Computed values

With r²SCAN shifted to the HSE06 gap, we obtain for KNaCuP2O7 [No. 14] a lowest photon energy with direct absorption coefficient α_dir ≥ 1 μm⁻¹ of 4.36 eV, a calculated offset of the absorption onset above the band gap of 0.00 eV, a lowest photon energy with direct absorption coefficient α_dir ≥ 10 μm⁻¹ of 4.38 eV, an absorption coefficient at 589 nm from direct transitions of 0.00 per μm and a maximum theoretical PV efficiency for a 0.5-micrometer-thick absorber (direct absorption only) of 0.0 %.

Calculations on Mg2(BO3)F [No. 167] with hybrid DFT (HSE06) yield a calculated E_gap of 6.2 eV.

With DFT (r2SCAN), we obtain for K2Ag [No. 191] an interband ε2 at 3 eV of 2.3 and an interband ε2 at 5 eV of 1.5.

Calculations on C12H12N8NiO [No. 2] with r²SCAN+rVV10 yield a ΔEf of 0.0 eV per atom.